DFT results

Formula & Space group & lab value & Theory & Result \\
\hline
ScTc$_{4}$As$_{2}$ & P4$_{2}$/mnm & - & DFT (r2SCAN) & ρ$_{calc}$ 8.81 g/cm³; energy relative to the most stable decomposition products 72 meV/atom; E$_{coh}$ 5.43 eV per atom; N(E$_{F}$) 0.43 per eV per atom \\
monoclinic Ir$_{3}$PrB & Cm, #8 & - & DFT-PBEsol & ρ$_{calc}$ 15.68 g/cm³; energy relative to the most stable decomposition products 20 meV/atom; N(E$_{F}$) 0.55 per eV per atom \\
CuGeAsTe & Pmn2$_{1}$ & - & DFT (r2SCAN) & ρ$_{calc}$ 5.78 g/cm³; energy relative to the most stable decomposition products 15 meV/atom; E$_{coh}$ 3.31 eV per atom; N(E$_{F}$) 0.14 per eV per atom \\
LiAs$_{3}$O$_{8}$ & P2/c & - & r2SCAN+rVV10 & ρ$_{calc}$ 5.38 g/cm³; E$_{coh}$ 4.18 eV per atom \\
SrIn$_{2}$S$_{4}$ & Fddd & - & DFT (r2SCAN) & ρ$_{calc}$ 4.02 g/cm³; energy relative to the most stable decomposition products -41 meV/atom; E$_{coh}$ 3.92 eV per atom \\
Cs2Hf6P3Te6 & P-31m & - & r2SCAN+rVV10 & ρ$_{calc}$ 7.59 g/cm³; energy relative to the most stable decomposition products -14 meV/atom; E$_{coh}$ 5.21 eV per atom; N(E$_{F}$) 0.29 per eV per atom \\
CsK$_{2}$TaSe$_{4}$ & Ama2 & - & r2SCAN+rVV10 & ρ$_{calc}$ 4.05 g/cm³; energy relative to the most stable decomposition products 30 meV/atom; E$_{coh}$ 4.02 eV per atom \\
InBr & Cmcm & density 4.96 g/cm³ (orthorhombic) & r2SCAN+rVV10 & ρ$_{calc}$ 5.20 g/cm³; energy relative to the most stable decomposition products -19 meV/atom; E$_{coh}$ 2.81 eV per atom \\
NaInTe2 & I-42d & - & r2SCAN+rVV10 & ρ$_{calc}$ 4.39 g/cm³; energy relative to the most stable decomposition products 23 meV/atom; E$_{coh}$ 2.90 eV per atom \\
Mn$_{4}$Ni$_{9}$Cd$_{8}$ & P4/m & - & DFT (r2SCAN) & ρ$_{calc}$ 8.03 g/cm³; E$_{coh}$ 3.03 eV per atom; N(E$_{F}$) 0.351 per eV per atom \\
Ca3Bi4Cr2O19 & R-3 & - & r2SCAN+rVV10 & ρ$_{calc}$ 5.00 g/cm³; energy relative to the most stable decomposition products 100 meV/atom; E$_{coh}$ 4.56 eV per atom \\
Mg$_{3}$SiTe & P6$_{3}$mc & - & r2SCAN+rVV10 & ρ$_{calc}$ 2.95 g/cm³; energy relative to the most stable decomposition products 37 meV/atom; E$_{coh}$ 3.05 eV per atom \\